Task: estimate the r2SCAN+rVV10 result for Cs4Hf2OF12 in P1.
Answer: modulus of elasticity in shear 11 GPa and elastic modulus 30 GPa

Q: What does r2SCAN give for CrN2 in P-6m2?
A: The modulus of elasticity in shear is 253 GPa and the elastic modulus is 610 GPa.